First-principles data

We ran optB88-vdW//rev-vdW-DF2 on CH3NH2* dissociation to CH3NH* + H* on the TiN(100) surface exposing both N and Ti (remark: the same calculation in rev-vdW-DF2 missed its lab check) and found that its E_a from the adsorbed reactant is 1.14 eV and its saddle-point energy with respect to the gaseous reactant is 0.06 eV.

We ran optB88-vdW//rev-vdW-DF2 on Al(N(CH3)2)2Cl* → Al(N(CH3)2)2* + Cl* on the Al/Rh-terminated RhAl(110) surface (remark: the same calculation in rev-vdW-DF2 missed its lab check) and found that its E_a from the adsorbed reactant is 0.61 eV and its saddle-point energy with respect to the gaseous reactant is -2.29 eV.

When CH3CO* → CH3C* + O* on the Al-terminated RuAl(100) surface is calculated with rev-vdW-DF2 (remark: this method missed its lab check), the E_a from the adsorbed reactant is 0.67 eV.

We ran RPBE//rev-vdW-DF2 on the reaction cyclo[C(CH2)CHCHCHCH]* → cyclo[C(CH)CHCHCHCH]* + H* on Ru(0001) and found that its E_a from the adsorbed reactant is 0.84 eV and its saddle-point energy with respect to the gaseous reactant is -1.20 eV.

When MoO2Br2* → MoO2Br* + Br* on Mo(110) precovered with 23.2 B/nm² (supercell area of 1.12 nm²) is calculated with r2SCAN+rVV10//rev-vdW-DF2 (remark: the same calculation in rev-vdW-DF2 missed its lab check on clean surfaces' barriers), the E_a from the adsorbed reactant is 0.27 eV and the saddle-point energy with respect to the gaseous reactant is -0.31 eV.

When the reaction SiI2CH2CHCH2* → CH2CHCH2* + SiI2* on Si-terminated IrSi(011) (axes b < a < c) is calculated with RPBE//rev-vdW-DF2, the E_a from the adsorbed reactant is 1.51 eV.

We ran optB88-vdW//rev-vdW-DF2 on the reaction MoCp2* → Mo(Cp)* + (Cp)* on Si-terminated Mo3Si(110) (remark: the same calculation in rev-vdW-DF2 missed its lab check) and found that its E_a from the adsorbed reactant is 0.08 eV.

When SiHCl3* → SiHCl2* + Cl* on C49 TiSi2(021) (Si-terminated, a < c < b setting) is calculated with rev-vdW-DF2 (remark: this method missed its lab check; a lower path, on which other bonds change too, may exist; the saddle is mainly another motion than the bond's breaking; further bonds break past the saddle), the E_a from the adsorbed reactant is 0.44 eV and the saddle-point energy with respect to the gaseous reactant is 0.10 eV.

When the elementary step COH* → OH* + C* over Rh(111) in the presence of 6.0 preadsorbed O* per nm² (supercell area of 1.01 nm²) is calculated with rev-vdW-DF2 (remark: this method missed its lab check on clean surfaces' barriers), the E_a from the adsorbed reactant is 1.94 eV, the transition-state energy relative to the separately adsorbed products is 0.81 eV and the transition-state destabilisation relative to the clean surface, both energies referenced to the gas (positive = less stable) is 0.40 eV.

When the dissociation step *CHCHC(O)CHCCHC → *CCHCCHCO + *C2H2 on the (111) facet of Ni is calculated with rev-vdW-DF2 (remark: this method missed its lab check), the E_a from the adsorbed reactant is 0.58 eV.

When SiI2CH3(ads) → SiICH3(ads) + I(ads) on Si-terminated tetragonal MoSi2(112) is calculated with RPBE//rev-vdW-DF2, the E_a from the adsorbed reactant is 0.39 eV.

When the reaction Zr(Cp)* → Zr* + (Cp)* on Si-terminated ZrSi2(021) (axes c < a < b) is calculated with r2SCAN+rVV10//rev-vdW-DF2 (remark: the same calculation in rev-vdW-DF2 missed its lab check; the saddle has no imaginary mode on a rigid slab; the surface itself rearranges; DFT didn't follow the whole path), the E_a from the adsorbed reactant is 3.18 eV.